Simulation summary

hybrid DFT (HSE06) gives Cu₂InAlS₄ in I-4, No. 82 a calculated Eg of 2.07 eV.
hybrid DFT (HSE06) predicts that GaAl₂P₃ in P3m1, No. 156 has a volume per atom of 20.5 Å³/atom.
hybrid DFT (HSE06) predicts that Sr₂SnS₄ in Ama2, No. 40 has a calculated Eg (direct) of 3.65 eV, a calculated band gap with SOC of 3.61 eV, a mass density of 3.65 g/cm^3 and an energy relative to competing phases of 30 meV atom⁻¹. In experiments on Sr2SnS4 (orthorhombic), the density is 3.66 g/cm³ (calculated from larger X-ray cell).
DFT (r2SCAN) gives a (100) slab of CdBeSe₂ in Pna2₁, No. 33 a surface formation energy of 0.38 J/m^2.
r2SCAN+U predicts that Pb₂Mn₂CrO₉ in P-1, No. 2 (remark: without scattering by spins) has an a-axis lattice thermal conductivity κ_lat at 300 K (r2SCAN+U, phonon BTE) of 2.61 W/(m K), a b-axis lattice thermal conductivity κl at T = 300 K from Boltzmann transport theory at the r²SCAN+U level of 1.50 W/(m K), a c-axis lattice thermal conductivity at 300 K from the Boltzmann transport equation with r2SCAN+U of 0.45 W/(m K), a phonon thermal conductivity κph in the direction where it is highest, from the Boltzmann equation with r2SCAN+U at 300 K of 2.62 W/(m K) and a r2SCAN+U BTE mean phonon thermal conductivity at 300 K neglecting phonon-isotope scattering of 1.48 W/(m K).
DFT (r2SCAN) gives Ti₂Cr₂C₃ in R-3m, No. 166 a largest atomic magnetic moment of 2.03 μ_B, a magnetic polarization J of 0.00 T, a magnitude of the spin polarisation P at the Fermi energy of 0.00 % and a lowest energy among non-FM spin configurations, referenced to FM of -214 meV per magnetic atom.
DFT (r2SCAN) predicts that the (001) surface of VNi in P4/mmm (no spin) has a surface formation energy of 2.97 J/m^2.
DFT (r2SCAN) predicts that Mg₃AsN in Pnma, No. 62 has a volume per atom of 15.0 Å³/atom.